Computed values

PBEsol ΔSCF on r²SCAN+rVV10 geometries run on clean GaAs(110) surface, C atom (bonded to O and 2 C, and to As of the surface) of intact adsorbed hexafluoroacetylacetone (enol), coverage 0.74 per nm² (remark: its lab check passed, but had no case like this) finished: C 1s binding energy (referenced to the vacuum level of the adsorbate-free surface, calibrated to one measured line) = 291.51 eV
r²SCAN ΔSCF on r²SCAN+rVV10 geometries run on bare monoclinic-phase HfO2 (-111) substrate, C atom (bonded to 3 H and C; one of 6 alike) of intact adsorbed SiH2(NHtBu)2, coverage 0.76 per nm² (remark: its lab check passed, but had no case like this; at best metastable, as a reacted form is lower) finished: C 1s binding energy (referenced to the vacuum level of the adsorbate-free surface, calibrated to one measured line) = 289.94 eV